Computed values

With r2SCAN+rVV10, we obtain for a Pca2_1 HfO2 (110) slab in vacuum (8 cation layers) (polar axis along c, 5 H2O adsorbed on each surface per 36 Å² cell) (remark: the same calculation in HSE06 missed its lab check; some molecules are loosely bound and turn easily; sensitive to the arrangement of H; the k-mesh can miss a band edge) an ionisation energy (from the bulk band edge, face with the higher vacuum level) of 5.92 eV and an ionisation energy (from the bulk band edge, face with the lower vacuum level) of 5.72 eV.